- gas-phase reaction MoO2Br2 + HOSiH2OSiH2OH → MoO2(OSiH2OSiH2OH)Br + HBr, second reactant: a molecular model of a pair of neighbouring silanols; surface modeled: silica: ωB97X-D3(BJ) H-O Mayer bond order (longer reacting bond in the second reactant) 0.93